Q: What does LDA give for HfZrSi2As2 (space group P4mm) (on the lattice of HfZrGe2As2)?
A: The N(E) within ~0.2 eV of E$_{F}$ is 0.377 states/eV per atom.

Q: What does PBEsol+D3 give for PbZn$_{3}$S$_{3}$Te (space group R3m) (remark: doubtful: it includes the strain energy of another functional's geometry)?
A: The formation energy from the elements is -0.55 eV per atom.

Q: What does BEEF-vdW give for RbCs5As2 (space group P3m1)?
A: The N(E) within ~0.2 eV of E$_{F}$ is 0.709 states/eV per atom.

Task: estimate the HSE06 result for YGaF6 (space group Fm-3m).
Answer: formation energy from the elements -3.58 eV per atom

Task: estimate the r²SCAN result for InCu2BTe4 (space group No. 82).
Answer: hole effective mass (harmonic mean over directions) 0.204 m_0

Task: estimate the PBEsol result for Cu$_{2}$ZnIn$_{2}$Se$_{5}$ (space group Cm).
Answer: frequency of the lowest Γ-point optical mode (negative values denote imaginary frequencies) 41.41 cm^-1

Task: estimate the PBEsol result for BaMoWO6 (space group P-31c).
Answer: formation energy from the elements -2.34 eV per atom

Task: estimate the PBEsol result for Co$_{3}$RuAg$_{6}$Cu$_{6}$ (space group Pm) (-0.5% strain applied along the [100] axis).
Answer: N(E) within ~0.4 eV of E$_{F}$ 0.698 states/eV per atom, spin polarization ratio near the Fermi energy -45.49 %, maximum local spin moment 1.751 μB, strain energy 0.195 meV per atom and σ$_{uniaxial}$ (tensile > 0) -0.858 GPa